Simulation summary

PdNi$_{2}$Cd (P4/mmm, no. 123)
functional: PBEsol
density of states within about 0.2 eV of the Fermi level: 1.062 states/eV per atom
mean Fermi velocity: 2.898 10⁵ m/s
spin polarisation near the Fermi level: -48.32 %
shear modulus (Hill average): 56.75 GPa
Young's modulus (Hill average): 153.1 GPa
elastic constant C11: 218.2 GPa

MgRuNi2C (P4/mmm)
functional: r2SCAN
density of states within about 0.2 eV of the Fermi level: 0.252 states/eV per atom
shear modulus (Hill average): 103.3 GPa
Young's modulus (Hill average): 265.5 GPa
elastic constant C11: 348.3 GPa
elastic constant C12: 118.7 GPa
elastic constant C13: 111.4 GPa

CoPt$_{5}$ (P4/mmm, no. 123)
functional: PBEsol
density of states within about 0.2 eV of the Fermi level: 1.464 states/eV per atom
spin polarisation near the Fermi level: -7.84 %
shear modulus (Hill average): 85.66 GPa
Young's modulus (Hill average): 232.8 GPa
elastic constant C11: 454.5 GPa
elastic constant C12: 165.1 GPa

Sc$_{6}$AlGaO$_{2}$ (Fmmm, no. 69), -0.5% axial strain in the [010] direction
functional: PBEsol
density of states within about 0.2 eV of the Fermi level: 0.570 states/eV per atom
energy relative to the unstrained cell: 0.251 meV/atom
uniaxial stress, positive in tension: -1.012 GPa

V$_{3}$PdCu (I4mm, no. 107), (001) biaxial strain, ε = -3%
functional: PBEsol
density of states within about 0.2 eV of the Fermi level: 0.900 states/eV per atom
energy relative to the unstrained cell: 16.97 meV/atom
mean in-plane stress, positive in tension: -6.412 GPa

La3Tl (Pm-3m)
functional: PBEsol+SOC
density of states within about 0.2 eV of the Fermi level: 1.362 states/eV per atom

TiRu$_{2}$Ni (I-4m2, no. 119)
functional: r2SCAN
density of states within about 0.2 eV of the Fermi level: 0.959 states/eV per atom
mean Fermi velocity: 3.347 10⁵ m/s

YPb$_{2}$ (Cmcm, no. 63)
functional: r2SCAN
density of states within about 0.2 eV of the Fermi level: 0.463 states/eV per atom

Hf$_{4}$BN$_{3}$ (Pm-3m, no. 221)
functional: revTPSS
density of states within about 0.2 eV of the Fermi level: 0.277 states/eV per atom

Sr$_{4}$In$_{3}$Al (Pmm2, no. 25)
functional: r2SCAN
density of states within about 0.2 eV of the Fermi level: 0.529 states/eV per atom

Sc$_{6}$MgZnO$_{2}$ (Fm-3m, no. 225), under biaxial strain of +1.6% in the (110) plane, other dimensions fixed
functional: r2SCAN
density of states within about 0.2 eV of the Fermi level: 0.503 states/eV per atom
mean in-plane stress, positive in tension: 3.684 GPa

Pt$_{8}$Zr (I4/mmm, no. 139)
functional: BLYP
density of states within about 0.2 eV of the Fermi level: 1.046 states/eV per atom